Computed values

[r²SCAN] MgZrRhGa (space group F-43m): formation energy = -0.59 eV/atom
[r²SCAN] PaTcGe (space group P-62m): formation energy = -0.49 eV/atom
[r²SCAN] CoNi4 (space group I4/m): formation energy = 0.01 eV/atom
[r²SCAN] delta-bismuth triborate: formation energy = -2.31 eV/atom
[r²SCAN] chalcopyrite CaGeN2: formation energy = -0.79 eV/atom
[r²SCAN] Na5Cd12In12 (space group I-43m): formation energy = -0.11 eV/atom
[r²SCAN+rVV10] ordered MgSe0.75S0.25 (space group P63/mmc): formation energy = -1.46 eV/atom
[r²SCAN] AgGaAl (space group P3m1): formation energy = 0.01 eV/atom